- Ge5Si7 (space group P3m1, no. 156), P incorporated on the Si sublattice (PSi) (site 6 of 7), substituted fraction x = 1/21: PBE substitution energy 0.48 eV
- pyrite-type RuTe2, Bi incorporated on the Te sublattice (BiTe), substituted fraction x = 1/16: SCAN (remark: doubtful: it includes the strain energy of another functional's geometry) substitution energy 1.44 eV
- TaNb5N6 (space group Cm), Sn substituting for Nb (site 1 of 5), 1 in 15: SevenNet-0 (machine-learned potential) substitution energy 4.35 eV
- Sc4AlN5 (space group R-3m, no. 166), Si incorporated on the N sublattice (SiN) (site 3 of 3), substituted fraction x = 1/20: vdW-DF-cx (remark: doubtful: it includes the strain energy of another functional's geometry) substitution energy 7.98 eV
- Ge3C5 (space group P-43m, no. 215), B incorporated on the Ge sublattice (BGe), substituted fraction x = 1/24: LDA (remark: doubtful: it includes the strain energy of another functional's geometry) substitution energy -0.04 eV
- TiSiC2 (space group Cm, no. 8), P incorporated on the C sublattice (PC) (site 3 of 10), substituted fraction x = 1/20: r2SCAN substitution energy 1.55 eV
- Al3GaSb2As2 (space group Fmm2, no. 42), Ge incorporated on the Ga sublattice (GeGa), substituted fraction x = 1/4: PBEsol (remark: doubtful: it includes the strain energy of another functional's geometry) substitution energy 1.03 eV
- TaW2MoN4 (space group P-3m1, no. 164), vanadium incorporated on the Ta sublattice, substituted fraction x = 1/4: PBEsol substitution energy -0.34 eV
- Hf4CN2 (space group I-4m2), Zr substituting for Hf (4-fold site), 1 in 20: r2SCAN substitution energy -0.17 eV
- MgZnO2 (space group C2/m), Cl substituting for O (next to 3 Mg and 3 Zn), 1 in 16: LDA (remark: doubtful: it includes the strain energy of another functional's geometry) substitution energy 4.91 eV
- Ca3Ag3P2Bi (space group P3, no. 143), Si incorporated on the P sublattice (SiP) (next to 3 Ag and 6 Ca), substituted fraction x = 1/6: PBE substitution energy 1.49 eV
- Ti8C5 (space group R-3m, no. 166), N incorporated on the C sublattice (NC) (site 2 of 3), substituted fraction x = 1/10: r2SCAN substitution energy -2.09 eV